1. rutile SnO₂ (#136), vanadium-for-tin substitution, charge 0, spin 1/2, about D2h symmetry, nucleus: Sn with 6 O at 2.05 to 2.08 Å, 3.17 Å from the atom with the most spin, mean of 2 alike: r²SCAN on HSE06 geometries (remark: the isotropic part lacks core polarization) ¹¹⁹Sn isotropic hyperfine parameter -710 MHz, A_dip(¹¹⁹Sn) (A∥ = A_iso + 2A_dip) -7.29 MHz